Computed values

transition-state theory on r2SCAN+rVV10 run on Co native oxide surface model: wurtzite CoO(0001), 5.7 OH/nm², all bridging, reaction [C2H3O2]* + MoCl5 → Cl* + [C2H3O2]MoCl4* at a full inhibitor layer of acetic acid (bound by AcOH + OH* → C2H3O2* + H2O; 5.7 per nm²), supercell area 1.40 nm², p_gas = 10 Pa (remark: not checked against measurements; from a constrained structure, not a true saddle; its electronic state is in doubt; other bonds change too; the top may be a constrained point on the way into the layer; with estimated vibrations) finished: log10 kr (reverse reaction, kr in s⁻¹) at 400 °C = 3.9
rev-vdW-DF2//r2SCAN+rVV10 run on TiN (100), bare, reaction Mo(CO)6 → Mo(CO)5* + CO* at a full inhibitor layer of 1-octanethiol (bound by OctSH → C8H17S* + ½ H2; 5.6 per nm²), in-plane cell area 1.78 nm² (remark: not checked against measurements; from a constrained structure, not a true saddle; other bonds change too) finished: transition-state energy relative to the separated reactants = 8.73 eV, activation energy from the adsorbed state = 8.99 eV, ΔETS = ETS(with inhibitor) − ETS(without inhibitor), best site on each surface = 9.30 eV
transition-state theory on optB88-vdW//r2SCAN+rVV10 run on W(110) + (2×1)-O(3-fold hollow) at θ = 1/2, tetrakis(dimethylamido)hafnium adsorbed on a full inhibitor layer of (dimethylamino)trimethylsilane (bound by SiMe3(NMe2) → SiC3H9* + C2H6N*; 1.2 per nm²), less one molecule per cell,, supercell area 1.70 nm², p_gas = 10 Pa (remark: not checked against measurements; with estimated vibrations) finished: log10 of the equilibrium fractional coverage by the intact molecule at 250 °C, ignoring reactions = 0.0
HSE06-D3(BJ)//r2SCAN+rVV10 run on amorphous HfO2 surface with an OH density of 6.7 nm⁻², reaction O-[C4H12NSi]* + MoO2Cl2 → O-MoOCl2(O[C4H12NSi])* at a full inhibitor layer of bis(dimethylamino)dimethylsilane (bound by SiMe2(NMe2)2 + H* → SiC4H12N* + C2H7N; 1.7 per nm²), in-plane cell area 1.19 nm² (remark: not checked against measurements; an unconfirmed saddle; one patch of a glass that a learned potential made) finished: transition-state energy relative to the separated reactants = 0.78 eV, activation energy from the adsorbed state = 2.51 eV
transition-state theory on optB88-vdW//r2SCAN+rVV10 run on amorphous SiO2 with 4.1 OH per nm², tris(tert-butoxy)(hydroxy)silane adsorbed on a full inhibitor layer of (dimethylamino)trimethylsilane (bound by SiMe3(NMe2) + H* → SiC3H9* + C2H7N; 2.8 per nm²), 1.45 nm² cell, gas at 10 Pa (remark: not checked against measurements; one patch of a glass that a learned potential made; the slab has a lower form; with estimated vibrations) finished: log10 of the equilibrium fractional coverage by the intact molecule at 250 °C, ignoring reactions = -6.5
transition-state theory on r2SCAN+rVV10 run on clean platinum (111) surface, reaction HfCl4 → HfCl3* + Cl* at a full inhibitor layer of trimethoxy(propyl)silane (bound by Si(nPr)(OMe)3 → SiC6H15O3* + ½ H2; 1.8 per nm²), supercell area 1.67 nm², p_gas = 10 Pa (remark: not checked against measurements; from a constrained structure, not a true saddle; the product can fall back, so it assumes a further step that takes 1 s; the top may be a constrained point on the way into the layer; with estimated vibrations) finished: log10 of the net rate per site in s⁻¹ at 150 °C, ignoring competing reactions = -0.2, log10 of the net rate per site in s⁻¹ at 250 °C, ignoring competing reactions = -0.5
r2SCAN+rVV10 run on clean ruthenium (0001) surface, reaction [C2H3O2]* + Ru(acac)2(CO)2 → [C2H3O2]Ru(acac)2(CO)* + CO (Ru(acac)2(CO)2 = bis(acetylacetonato)dicarbonylruthenium) at a full inhibitor layer of acetic acid (bound by AcOH → C2H3O2* + ½ H2; 7.6 per nm²), less one molecule per cell,, in-plane cell area 1.57 nm² (remark: an unconfirmed saddle) finished: Bader partial charge on the reacting O atom in the transition-state structure = -1.20 e, Bader partial charge on the reacting Ru atom in the transition-state structure = 1.39 e, Bader partial charge on the reacting C atom in the transition-state structure = 1.21 e
r2SCAN+rVV10 run on clean copper (110) surface, reaction Ru(tmm)(CO)3 → Ru(tmm)(CO)2* + CO* (Ru(tmm)(CO)3 = tricarbonyl(trimethylenemethane)ruthenium) at a full inhibitor layer of aniline (bound by aniline → C6H6N* + ½ H2; 3.7 per nm²), less one molecule per cell,, in-plane cell area 1.08 nm² (remark: the inhibitors move aside, over an unknown barrier) finished: transition-state Ru–C distance (reacting atoms) = 2.70 Å, transition-state Ru–Cu distance (reacting atoms) = 2.58 Å, transition-state C–Cu distance (reacting atoms) = 1.83 Å
r2SCAN+rVV10 run on amorphous Al2O3 surface with an OH density of 7.2 nm⁻², reaction [C6H5N]H* + MoO2(acac)2 → [C6H5N]MoO2(acac)* + Hacac (MoO2(acac)2 = bis(acetylacetonato)dioxomolybdenum) at a full inhibitor layer of aniline (bound by aniline + OH* → C6H6N* + H2O; 4.5 per nm²), less one molecule per cell,, in-plane cell area 1.11 nm² (remark: not checked against measurements; crowded by its periodic images; one patch of a glass that a learned potential made; the slab has a lower form) finished: activation energy from the adsorbed state = 1.59 eV
transition-state theory on optB88-vdW//r2SCAN+rVV10 run on clean iridium (111) surface, (cyclopentadienyl)tris(dimethylamido)hafnium adsorbed, supercell area 1.02 nm², p_gas = 10 Pa (remark: not checked against measurements; crowded by its periodic images; the adsorbed molecule has a nearly broken bond) finished: log10 of the equilibrium fractional coverage by the intact molecule at 250 °C, ignoring reactions = 0.0
optB88-vdW//r2SCAN+rVV10 run on non-crystalline Si3N4 with 4.3 surface NH2 and 4.3 surface NH per square nanometer, tricarbonyl(trimethylenemethane)ruthenium adsorbed on a full inhibitor layer of phenol (bound by phenol → C6H5O* + H*; 1.7 per nm²), in-plane cell area 1.16 nm² (remark: not checked against measurements; one patch of a glass that a learned potential made; the slab has a lower form) finished: energy of molecular adsorption, with negative values meaning bound = -0.95 eV
r2SCAN+rVV10 run on uncovered cubic TaN(100) in a distorted form, reaction MoCl5 → MoCl4* + Cl* at a full inhibitor layer of butylphosphonic acid (bound by BuPO3H2 → PC4H10O3* + ½ H2; 5.2 per nm²), in-plane cell area 1.54 nm² (remark: not checked against measurements; a structure isn't fully relaxed; from a constrained structure, not a true saddle; its electronic state is in doubt; the adsorbed precursor is ionized, so this holds only at about one per cell; the ideal slab's distortion is peculiar to this cell) finished: activation energy from the adsorbed state = 5.35 eV